First-principles data

Formula	Symmetry	System	Theory	Remark	Result
ikunolite (Bi4S3)	R-3m	neutral Bi vacancy (6-fold site), 28-atom cell	HSE12	-	density of electronic states g(E) within roughly 0.4 eV on either side of the Fermi level 0.207 states/eV per atom
CaIrAl4Si2	P4/mmm, tetragonal	neutral Ir on the Al site (Ir_Al), 32 atoms per supercell	hybrid DFT (HSE06)	-	density of electronic states g(E) within roughly 0.4 eV on either side of the Fermi level 0.218 states/eV per atom
Hf2Zr2MoC5	R3m, rhombohedral	neutral Hf vacancy (V_Hf) (site 1 of 2), 30 atoms per supercell	hybrid DFT (HSE06)	doubtful: the cells may differ in a second way, such as a distortion that only some of them made, so their differences needn't come from the stated change	density of electronic states g(E) within roughly 0.4 eV on either side of the Fermi level 0.297 states/eV per atom
Hf4V3Fe3W2	R-3m, rhombohedral	-	BEEF-vdW	-	density of electronic states g(E) within roughly 0.4 eV on either side of the Fermi level 1.171 states/eV per atom; DOS spin polarization near E_F 2.40 %; largest local magnetic moment (spin contribution) 1.651 μ_B
Rh3Zn	I4/mmm, tetragonal	-	mBEEF	-	density of electronic states g(E) within roughly 0.4 eV on either side of the Fermi level 0.765 states/eV per atom
Ru5Ir3AgCu	P3m1, trigonal	Pd substitutional on Ir (Pd_Ir) (site 1 of 3), dopant: Pd, 11.1%	DFT-PBEsol	-	density of electronic states g(E) within roughly 0.4 eV on either side of the Fermi level 1.046 states/eV per atom; DOS spin polarization near E_F 0.46 %; largest local magnetic moment (spin contribution) 0.376 μ_B
Mg3Y3PdGa2	P31m, trigonal	-	DFT (LDA)	-	density of electronic states g(E) within roughly 0.4 eV on either side of the Fermi level 0.753 states/eV per atom
Y8SbTe4Se3	R-3m	-	DFT (r2SCAN)	-	density of electronic states g(E) within roughly 0.4 eV on either side of the Fermi level 0.435 states/eV per atom
PtNi2Cu3Al6	I4mm, tetragonal	In substitutional on Al (In_Al) (next to 6 Al, 2 Cu, 4 Ni and 2 Pt), dopant: In, 8.33%	BEEF-vdW	-	density of electronic states g(E) within roughly 0.4 eV on either side of the Fermi level 0.246 states/eV per atom
Sc4AsTe4	C2/m, monoclinic	-	MGGAC	-	density of electronic states g(E) within roughly 0.4 eV on either side of the Fermi level 0.341 states/eV per atom
Ba2Sn2S3O3	Fmmm, orthorhombic	-	DFT (r2SCAN)	doubtful	density of electronic states g(E) within roughly 0.4 eV on either side of the Fermi level 0.243 states/eV per atom
CoNi2CuAl4	R-3m, rhombohedral	neutral Cu vacancy (V_Cu), 32 atoms per supercell	DFT (LDA)	-	density of electronic states g(E) within roughly 0.4 eV on either side of the Fermi level 0.379 states/eV per atom